First-principles data

At the PET-OMat-S (machine-learned potential) level, Ti substituting for Sc in Sc2SbBi (P63/mmc) (1 in 16) shows a substitution energy of 1.3 eV. According to HSE, a Cu_V center in α-divanadium pentoxide (1 in 8) (remark: doubtful: it includes the strain energy of another functional's geometry) has a substitution energy of 11.5 eV. At the SevenNet-0 (machine-learned potential) level, a Hg_Tl center (site 1 of 2) in RbTl₂InBr₄ (P2/m) (1 in 8) shows a substitution energy of 1.2 eV. At the r²SCAN level, an Al_Ga center in Mo₃GaSe₃ (P6₃/m) (1 in 4) shows a substitution energy of 0.7 eV. At the GGA-PBEsol level, Ga substituting for Ti in NiAs-type TiSe (P63/mmc) (1 in 18) shows a substitution energy of 3.0 eV. At the LDA level, As substituting for Sb in CuSbSe (P213) (1 in 8) (remark: doubtful: it includes the strain energy of another functional's geometry) shows a substitution energy of 0.2 eV. According to HSE, a P_C center in V₄In₂CN (P3̄m1) (1 in 4) has a substitution energy of 0.4 eV. At the HSE level, a K_Cs center in CsCl₂ (I4/mmm) (1 in 10) shows a substitution energy of 0.1 eV. At the PET-OMat-S (machine-learned potential) level, a Zn_Co center in full-Heusler MnCo₂Si (1 in 16) shows a substitution energy of 1.6 eV. According to SevenNet-l3i5+D3(BJ) (machine-learned potential), Cl substituting for F (2-fold site) in NaAgTl2F6 (R3) (1 in 18) has a substitution energy of 1.5 eV. At the N12 level, a Ta_Nb center in Ba₄Nb₂O₉ (P6₃/m) (1 in 4) shows a substitution energy of -0.5 eV. According to r2SCAN+rVV10, Ag substituting for Cu (site 1 of 2) in FrRbCu2Te2 (Cm) (1 in 12) (remark: doubtful: it includes the strain energy of another functional's geometry) has a substitution energy of 0.1 eV. At the PET-OMat-S (machine-learned potential) level, Si substituting for C (next to 2 Ti and 4 Zr) in ZrTi2C3 (I4/mmm) (1 in 15) shows a substitution energy of 3.4 eV. At the r2SCAN+D3(BJ) level, a vanadium substitutional on Pt (next to 5 S and 1 Se) in Pt₄S₃Se₃Te₂ (P1) (1 in 8) shows a substitution energy of -1.3 eV. At the optPBE-vdW level, a S_Se center (next to 1 Mo and 2 Ti) in a sheet of Ti₂ZrMoSe₈ (1 in 16) (remark: doubtful: it includes the strain energy of another functional's geometry) shows a substitution energy of -0.5 eV. At the optPBE-vdW level, a Sn_In center in TlSe-type InGaTe₂ (I4/mcm) (1 in 8) (remark: doubtful: it includes the strain energy of another functional's geometry) shows a substitution energy of 0.7 eV. At the r²SCAN level, Ru substituting for Rh (11-fold site) in SrRh6Sb3As (P-6m2) (1 in 18) shows a substitution energy of 0.6 eV. At the r²SCAN level, a Na_In center in wolframite-type indium orthovanadate (P2/c) (1 in 4) (remark: doubtful) shows a substitution energy of 3.1 eV. According to PET-MAD-S 1.6 (machine-learned potential), a W_Pd center in B2 PdAl (1 in 16) has a substitution energy of 2.1 eV. At the r2SCAN+D3(BJ) level, a Li_Ga center (5-fold site) in Sr₂MgGa₃Al₄ (C222) (1 in 9) shows a substitution energy of 1.0 eV. At the rMS-RPBEl level, a Sb_Ta center (site 4 of 4) in a sheet of Ta₄WSe₁₀ (1 in 8) (remark: doubtful: it includes the strain energy of another functional's geometry) shows a substitution energy of 3.0 eV. At the r²SCAN level, a Sn_Cr center (site 2 of 2) in RhCr₃S₆ (R3̄) (1 in 9) (remark: doubtful: it includes the strain energy of another functional's geometry) shows a substitution energy of 2.0 eV. According to TM, a Sb_Te center in CsRbTeSe (P3m1) (1 in 9) (remark: doubtful: it includes the strain energy of another functional's geometry) has a substitution energy of 1.6 eV. According to PET-MAD-S 1.6 (machine-learned potential), a Sn_In center in Ti₆CoIn₂ (P6̄2m) (1 in 6) has a substitution energy of -0.5 eV. According to r2SCAN+rVV10, a Na_Ca center in CaRuO₄ (I4₁/amd) (1 in 6) has a substitution energy of 4.1 eV. According to GGA-PBEsol, a Cd_Al center (site 1 of 3) in FeAl₆ (Cmcm) (1 in 24) has a substitution energy of 0.7 eV. At the r2SCAN+SOC level, a Bi_Sb center in Mg₃Pd₄Sb (R3̄m) (1 in 4) (remark: doubtful: it includes the strain energy of another functional's geometry) shows a substitution energy of 0.9 eV. At the PET-OMAD-S (machine-learned potential) level, a Ga_Ge center (5-fold site) in CaZn₄Ge₃ (P4/mmm) (1 in 12) shows a substitution energy of -0.1 eV. According to optB88-vdW, a Sb_Pt center in 1T-platinum(IV) selenide (1 in 9) (remark: doubtful: it includes the strain energy of another functional's geometry) has a substitution energy of 0.5 eV. According to WC, a Si_Al center (site 1 of 2) in Ga₄Al₂N₃P₃ (P2) (1 in 8) (remark: doubtful: it includes the strain energy of another functional's geometry) has a substitution energy of 0.7 eV. According to HSE, an Al_Cu center in L12 PtCu₃ (1 in 24) has a substitution energy of -2.2 eV. At the MS0 level, a Ga_B center in LaRu₂In₂B (P4/mmm) (1 in 4) (remark: doubtful: it includes the strain energy of another functional's geometry) shows a substitution energy of -0.2 eV.